Simulation summary

formula, space group, functional, volume per atom [Å3/atom]
ordered Ba₀.₅Sr₀.₅SiN₂, "Pbca, #61", r²SCAN+rVV10, 13.6